When FInO (Fddd, no. 70) is calculated with HSE, the net spin moment is 0.00 Bohr magnetons per atom.

When GeHfRh (Pnma, no. 62) is calculated with r²SCAN, the net spin moment is 0.00 Bohr magnetons per atom.

We ran r²SCAN on Ca2Ru4ZnGe3 (I4/mmm) and found that its net spin moment is 0.00 Bohr magnetons per atom.

We ran r2SCAN+rVV10 on CuNbSe6Zr2 (R-3, no. 148) and found that its net spin moment is 0.00 Bohr magnetons per atom.

We ran r2SCAN+rVV10 on Au2HgS4 (P-1, no. 2) and found that its net spin moment is 0.00 Bohr magnetons per atom.

When AlHSiSr (P3m1, no. 156) is calculated with r²SCAN, the net spin moment is 0.00 Bohr magnetons per atom.

We ran r²SCAN on TiV2BeGe (I4/mmm) and found that its net spin moment is 0.00 Bohr magnetons per atom.

When Cl6CsP (R-3m, no. 166) is calculated with r²SCAN, the net spin moment is 0.00 Bohr magnetons per atom.

We ran HSE06+D3 on YOCl (P4/nmm) and found that its net spin moment is 0.00 Bohr magnetons per atom.

When tetragonal F4PbSn is calculated with GGA-PBE, the net spin moment is 0.00 Bohr magnetons per atom.

We ran r2SCAN+U on Cs2MnWO6 (P-6m2) and found that its net spin moment is 0.00 Bohr magnetons per atom.

We ran GGA-PBE on Sc2RhPd (Fm-3m) and found that its net spin moment is 0.00 Bohr magnetons per atom.